Computed values

LC-ωPBE-D3(BJ)/SMD//B3LYP-D4 with no outer waters run on aqueous conversion of [Ce(H3SiO4)2(H2O)6]⁺ (square antiprismatic, doublet, ligand bound by 2 O, protonated at O ×6) to [Ce(H3SiO4)2(H2O)5]⁺ (capped trigonal prismatic, doublet, ligand bound by 2 O, protonated at O ×6), balanced by liquid water; ligand, in any protonation state: silicate (remark: not checked against measurements) finished: standard Gibbs energy change (ΔG°, 25 °C) = -8.1 kJ mol⁻¹
LC-ωPBE-D3(BJ)/SMD//B3LYP-D4 with no outer waters run on aqueous conversion of [Ba(C3H3O4)(H2O)8]⁺ (capped square antiprismatic, singlet, ligand bound by 1 carboxyl O, protonated at carboxyl O) to [Ba(C3H3O4)(H2O)6]⁺ (dodecahedral, singlet, ligand bound by 2 carboxyl O, protonated at carboxyl O), balanced by liquid water; ligand, in any protonation state: malonate (remark: not checked against measurements) finished: standard Gibbs energy change (ΔG°, 25 °C) = -23.1 kJ mol⁻¹
r2SCAN-D4/SMD//B3LYP-D4 with no outer waters run on aqueous conversion of [VO(NH3)(OH)(H2O)3]⁺ (distorted octahedral, doublet) to [VO(NH3)(OH)(H2O)2]⁺ (trigonal bipyramidal, doublet), balanced with H2O(l) (remark: not checked against measurements) finished: standard Gibbs energy change (ΔG°, 25 °C) = 2.1 kJ mol⁻¹
r2SCAN-D4/SMD//B3LYP-D4 with no outer waters run on aqueous conversion of [WO2(C2H4O2)(OH)(H2O)]⁻ (distorted octahedral, singlet, ligand bound by 2 alcohol O) to [WO2(C2H4O2)(OH)]⁻ (trigonal bipyramidal, singlet, ligand bound by 2 alcohol O), balanced by liquid water; ligand, in any protonation state: ethylene glycol (remark: not checked against measurements) finished: standard Gibbs energy change (ΔG°, 25 °C) = -8.9 kJ mol⁻¹